Computed values

Crystal & Space group & System & Functional & Remark & Result \\
\hline
isolated Y atom on unsupported graphene with a divacancy whose rim has 4 C sites occupied by O & - & - & HSE06+rVV10 on r2SCAN+rVV10 geometries & not checked against measurements; leaving the opening costs more & E$_{b}$ for penetration through the sheet, from the most stable site 1.71 eV \\
Zn at the Σ7 (321)/[$\bar{1}$11] symmetric tilt GB in bcc Mo & - & solute replacing Mo at 2.0 Å from the GB plane, coverage of 1 atom per 0.93 nm² & r2SCAN meta-GGA & this method missed its lab check & E$_{seg}$ vs. substitutional solute in bulk Mo (E$_{seg}$ < 0: segregation favored) -0.29 eV \\
gas-phase dissociative electron attachment e⁻ + Ta(O)Me3 → Ta(O)Me2 + CH3⁻ & - & - & B2GP-PLYP-D3(BJ)//ωB97X-D3(BJ) & not checked against measurements & thermochemical reaction threshold ΔE(0 K) 3.54 eV \\
non-crystalline InGaZnO$_{4}$ with 6.9 surface OH groups per square nanometer & - & reaction O-H* + Ru(EtCp)2 → O-Ru(EtCp)* + EtCpH (Ru(EtCp)2 = bis(ethylcyclopentadienyl)ruthenium) at a full inhibitor layer of (dimethylamino)trimethylsilane (bound by SiMe3(NMe2) + H* → SiC3H9* + C2H7N; 3.4 per nm²), lateral cell area: 1.16 nm² & rev-vdW-DF2//r2SCAN+rVV10 & not checked against measurements; from a constrained structure, not a true saddle; one patch of a glass that a learned potential made; the slab has a lower form & transition-state energy relative to the separated reactants 4.53 eV; shift of the transition-state energy by the inhibitor, inhibited less uninhibited surface, each at its best site 3.82 eV \\
platinum & Fm$\bar{3}$m, no. 225 & suspended (100)-oriented film, 1.76 nm in thickness,, 9 monolayers, 300 K, transport along [011] & r2SCAN on rescaled PBEsol geometries & not checked against measurements & ballistic conductance per width G/W at -0.2 eV relative to the Fermi level 38.9 G₀/nm; ballistic conductance per width G/W at -0.1 eV relative to the Fermi level 38.2 G₀/nm; ballistic conductance per width G/W at +0.1 eV relative to the Fermi level 32.1 G₀/nm; ballistic conductance per width G/W at +0.2 eV relative to the Fermi level 30.1 G₀/nm \\
O-vacancy defect near the interface of an amorphous HfO$_{2}$ film on amorphous In$_{3}$GaZn$_{2}$O$_{8}$ & - & distance to interface 1 = 6.4 Å, in a-In$_{3}$GaZn$_{2}$O$_{8}$, nearest neighbors 1 × Ga, 2 × In, 1 × Zn & HISS & one site in one model; shallow levels aren't counted; a lower structure may be missing & charge state stable throughout the band gap of amorphous In$_{3}$GaZn$_{2}$O$_{8}$ 2 e \\
OH/H-terminated Si(100)-(2×1), one of each per dimer, with all OH groups on the same side of the dimer row & - & reaction O-H* + O-MoO2Cl* → (O)2MoO2* + HCl (later ligand exchange; following O-H* + MoO2Cl2 → O-MoO2Cl* + HCl; the grafted Mo is bonded to one O of the surface), 1.18 nm² slab cell & transition-state theory on r2SCAN+rVV10 & this method missed its lab check on barriers & log10 of k in 1/s for the activated step at a temperature of 100 °C 2.3; log10 of k in 1/s for the activated step at a temperature of 200 °C 4.3; log10 of k in 1/s for the activated step at a temperature of 300 °C 5.6; log10 of k in 1/s for the activated step at a temperature of 400 °C 6.5 \\
polar orthorhombic HfO$_{2}$ whose cation sites are 6.25% Y and 3.12% Ti, with 1.56% of the O sites vacant to compensate & - & zero stress, one Hf$_{29}$Y$_{2}$TiO$_{63}$ special quasirandom structure (SQS) & r2SCAN+rVV10 & not checked against measurements & polycrystalline bulk modulus in the Hill approximation 222 GPa; G$_{VRH}$ 109 GPa \\
bare Cu(111) & - & reaction Ru(EtCp)2 → Ru(EtCp)* + EtCp* (Ru(EtCp)2 = bis(ethylcyclopentadienyl)ruthenium) at a full inhibitor layer of butylamine (bound by BuNH2 → C4H10N* + ½ H2; 6.1 per nm²), less one molecule per cell,, 1.48 nm² cell & optB88-vdW//r2SCAN+rVV10 & not checked against measurements; from a constrained structure, not a true saddle; the inhibitors move aside, over an unknown barrier & transition-state energy relative to the separated reactants 5.48 eV; activation barrier relative to the adsorbed state 6.51 eV; shift of the transition-state energy by the inhibitor, inhibited less uninhibited surface, each at its best site 5.71 eV \\
phosphosilicate glass (P/Si molar ratio 0.125, simulated as Si$_{32}$P$_{4}$O$_{74}$) & - & reaction Si-O + H2 → Si-H + H-O of one molecule with one Si-O bond, for one representative 1.62 Å Si–O bond, attacked Si coordinated by 4 O, leaving O by 2 Si, Si–O–Si angle 148° & r2SCAN+rVV10 & the glass is a bond-switching model & zero-point correction ΔE$_{ZPE}$ for the intact molecule adjacent to the bond before reaction (vs. isolated molecule and pristine glass) 0.10 eV; change in zero-point energy from the isolated gas molecule and empty glass to the transition state 0.13 eV; zero-point energy correction to the reaction energy (relative to the free gas and the empty glass) 0.26 eV \\
Ce-substituted ZrO$_{2}$ with the tetragonal P42/nmc structure and an Ce cation fraction of 6.25% & - & in-plane cell vectors of the polar phase's (001) plane scaled by +1% biaxial strain, own orientation of lowest energy, one special quasi-random Zr$_{30}$Ce$_{2}$O$_{64}$ cell & DFT (PBEsol) & the same calculation in r2SCAN+rVV10 missed its lab check & mean static dielectric constant at fixed strain 70.5; static κ normal to the film at fixed strain, in-plane fourfold axis 89.0; lowest eigenvalue of the clamped static dielectric tensor 20.1; intermediate principal static dielectric constant at constant strain 88.9; largest principal low-frequency dielectric constant, clamped (fixed strain) 102.4 \\
antipolar orthorhombic (Pbca) ZrO2 with Ca on 6.25% of the cation sites and compensating vacancies on 3.12% of the O sites & - & stress-free, one quasi-random Zr30Ca2O62 cell & r2SCAN meta-GGA & not checked against measurements & minimum pseudocubic lattice parameter 5.047 Å; intermediate-length cell edge in the pseudocubic setting 5.138 Å; longest pseudocubic axis 5.285 Å \\
substrate-free ZrO$_{2}$ film 6 cation layers thick, cut parallel to the (010) plane of the antipolar Pbca crystal & - & indexing cell 10.1 × 5.3 × 5.1 Å, biaxial strain: -3%, adsorbates: none & r2SCAN+rVV10 & not checked against measurements & γ$_{surf}$ (mean of both faces, relative to the equally strained crystal) 2.09 J/m2; energy relative to the unstrained bulk monoclinic (P21/c) phase 616.8 meV per cation; parent-crystal energy at the film's strain, referenced to the bulk monoclinic P21/c phase at zero strain 92.3 meV per cation; absolute difference in E$_{vac}$ between the top and bottom surfaces 0.00 eV \\
(Mg, Si)-codoped w-GaN with Mg on 12.5% and Si on 12.5% of cation sites & - & cell and ions relaxed to zero stress, one Ga$_{36}$Mg$_{6}$Si$_{6}$N$_{48}$ SQS cell, single ferroelectric domain & DFT-LDA & not checked against measurements & C11 346 GPa; C12 133 GPa; C13 101 GPa; C33 372 GPa; C44 93 GPa \\
non-crystalline SiO$_{2}$ carrying 4.1 OH per nm² of surface & - & C atom (in C3H7ClSi; bonded to 3 H and C) of the adsorbed product of the step O-H* + O-Si(nPr)Cl2* → (O)2Si(nPr)Cl* + HCl (earlier: Si(nPr)Cl3 binds at O-H and loses Cl as HCl), surface coverage 0.69 nm⁻² & PBEsol ΔSCF on r2SCAN+rVV10 geometries & not checked against measurements; one small patch, and a learned potential made the glass; the surface is metastable, as it has a lower form; the product may have lower forms & core-level C 1s binding-energy shift (relative to C bonded to 3 H and C in gaseous Si(nPr)Cl3) -0.46 eV \\
amorphous InGaZnO_x (In/Ga/Zn molar ratio 3/1/1) & - & O atom (bonded to 2 In and 2 Zn; 3.38 Å from the defect) at an O vacancy holding one H (charge -1; as H on metal; the missing O was bonded to 2 In and 1 Zn; nearest metals Ga at 1.1 Å, Zn at 1.8 Å, Zn at 2.0 Å, In at 3.3 Å and Zn at 3.4 Å) & LAK on r2SCAN geometries & such values missed their lab check; a learned potential made the glass; it may ionize in a larger cell; metals trap two of the electrons, and in HSE06 such forms are almost never as stable as charge +1 & C_Q (e²qQ/h) of ¹⁷O 2.38 MHz \\
Se⁺ + O + 2e⁻ channel of gas-phase SeO electron ionization & - & - & ωB97M-V//ωB97X-D3(BJ) & not checked against measurements & thermochemical reaction threshold ΔE(0 K) 13.99 eV \\
gaseous Ag(dmae) & - & name: (2-dimethylaminoethoxo)silver & B2GP-PLYP-D3(BJ)//ωB97X-D3(BJ) & not checked against measurements & vertical IE 7.59 eV; IP_ad 7.25 eV; EA_vert 0.58 eV; adiabatic electron affinity (rearranged anion) 0.87 eV; anion vertical detachment energy (after anion rearrangement) 1.44 eV \\
m-phase HfO$_{2}$(001) on an amorphous SiO$_{2}$ layer & - & O atom (bonded to 1 H at 0.96 Å, 1 Si at 1.83 Å and 1 Hf at 2.19 Å; bonded to the added H; 0.7 Å into the amorphous SiO2 from the interface) at interstitial H (charge +1; 1.5 Å into the amorphous SiO2 from the interface) in a stack & PBEsol ΔSCF on HSE06 geometries & atoms' shifts narrowly missed their lab check; one small model of the interface; includes this model's interface dipole & O 1s XPS chemical shift from the mean line inside the monoclinic HfO$_{2}$ layer of the defect-free stack 2.26 eV; initial-state contribution to the O 1s core-level shift relative to the average line inside defect-free monoclinic HfO$_{2}$ 0.97 eV; O 1s final-state shift relative to the mean line of the defect-free monoclinic HfO$_{2}$ interior 1.29 eV \\
aqueous cleavage of the Si-O bond of SiF-O at a corner of the cube Si8O12, whose other corners bear H (a cluster model of SiO2) by water & - & 3 additional explicit water molecules, pure water, associative pathway, not the lowest one found & r2SCAN-D4/SMD//B3LYP-D4 & this method missed its lab check & effective activation Gibbs energy at 25 °C (maximum rise above the lowest preceding minimum, reactants included) 58.3 kJ mol⁻¹ \\
one Mo adatom on free-standing graphene with a V2(H)4 divacancy, i.e. one H bonded to each of the 4 rim atoms & - & - & HSE06+rVV10 on r2SCAN+rVV10 geometries & the same calculation in r2SCAN+rVV10 missed its lab check & relative energy of the permeation transition state (reference: isolated atom) 1.79 eV; E$_{TS}$ for penetration vs. adatom on the pristine sheet 2.06 eV \\
unsupported 8-cation-layer (101) slab cleaved from ferroelectric o-Hf$_{0.5}$Zr$_{0.5}$O$_{2}$ (Pca21) & - & polar c axis, layer-by-layer Hf/Zr ordering, 3 adsorbed H$_{2}$O per face per 37 Å² surface unit cell & r2SCAN+rVV10 & not checked against measurements; it may have no barrier to the lower form; sensitive to the arrangement of H; only metastable; the k-mesh can miss a band edge & bulk-based EA of the positively polarized surface 0.11 eV; χ (bulk CBM, P⁻ surface) 2.96 eV \\
gas-phase DI channel e⁻ + CH$_{2}$F$_{2}$ → 2e⁻ + CH$_{2}$F⁺ + F & - & - & r2SCAN-D4//ωB97X-D3(BJ) & - & thermochemical reaction threshold ΔE(0 K) 14.19 eV \\
InAs (F-43m) at a substitutional Zn doping level of 2.8×10²⁰ cm⁻³ (In-site dopant fraction x = 1.56%) & - & periodic doping, neutral charge state, lattice vectors held at pristine r2SCAN+rVV10 values, SOC off & LAK on r2SCAN geometries & not checked against measurements & number of free holes per dopant atom 1 \\
the gas-phase dissociative electron attachment e⁻ + InMe(OEt) → In(OEt)⁻ + CH3 & - & - & B2GP-PLYP-D3(BJ)//ωB97X-D3(BJ) & not checked against measurements & thermochemical reaction threshold ΔE(0 K) 0.41 eV \\
gaseous CuO & - & name: copper monoxide & B2GP-PLYP-D3(BJ)//ωB97X-D3(BJ) & this method's mean absolute error is over its lab check's limit & IP_ad 9.38 eV \\
clean Ru(0001) & - & reaction [C3H7O]* + Ru(EtCp)2 → EtCp* + [C3H7O]Ru(EtCp) (Ru(EtCp)2 = bis(ethylcyclopentadienyl)ruthenium) at a full inhibitor layer of isopropanol (bound by iPrOH → C3H7O* + ½ H2; 3.8 per nm²), lateral cell area: 1.57 nm² & rev-vdW-DF2//r2SCAN+rVV10 & not checked against measurements; the separated products may be too high & net reaction energy with reactants and products at infinite separation 1.89 eV \\
3C-SiC & F-43m & O on C's site next to a vacancy of Si, 3C polytype, charge 0, spin 1, about C3v symmetry & DD-PBE0 on HSE06 geometries & - & integrated spin density summed over all C sites 1.89 electrons; integrated spin density summed over all O sites 0.00 electrons; integrated spin density summed over all Si sites 0.10 electrons \\
non-crystalline Al$_{2}$O$_{3}$ with 7.2 surface OH groups per square nanometer & - & inhibitor layer of (diethylamino)trimethylsilane (bound by SiMe3(NEt2) + H* → SiC3H9* + C4H11N), lateral cell area: 1.11 nm² & r2SCAN+rVV10 & this method missed its lab check on layers' densities and losses; one patch of a glass that a learned potential made; the slab has a lower form; this layer may not form & maximum coverage before sites run out or added molecules gain over 0.5 eV less than the first 2.7 molecules per nm² \\
As-site O near the Al$_{2}$O$_{3}$/In$_{0.5}$Ga$_{0.5}$As(001) interface with arsenic-terminated In$_{0.5}$Ga$_{0.5}$As & - & 4.4 Å below the upper Al$_{2}$O$_{3}$/As-terminated In$_{0.5}$Ga$_{0.5}$As(001) interface (interface 1), in the In$_{0.5}$Ga$_{0.5}$As & HSE06 hybrid DFT & one site in one model; one charge is only metastable; this method missed its lab check & (+1/0) charge transition level above the VBM of In$_{0.5}$Ga$_{0.5}$As 0.68 eV \\
amorphous In-Ga-Zn oxide (In:Ga:Zn = 4:1:1) & - & O atom (bonded to 3 In and 1 Zn; 3.55 Å from the defect) at an O vacancy (charge +2; the missing O was bonded to 2 In and 2 Ga; nearest metals Ga at 2.2 Å, In at 2.3 Å, In at 2.5 Å, Ga at 2.8 Å and Zn at 3.3 Å) & HSE06 on r2SCAN geometries & such values missed their lab check; a learned potential made the glass; includes a lasting rearrangement of the glass & C_Q (e²qQ/h) of ¹⁷O 3.31 MHz \\
the aqueous equilibrium C5H9NO2 ⇌ C5H8NO2⁻ + H⁺ & - & ligand, in any protonation state: L-prolinate & r2SCAN-D4/SMD//B3LYP-D4 with no outer waters and a literature proton hydration energy & the same calculation in ωB97M-V/SMD missed its lab check; the method's mean absolute error on like measurements is 3.4 log units & dissociation constant (pKa, 25 °C) 13.1 \\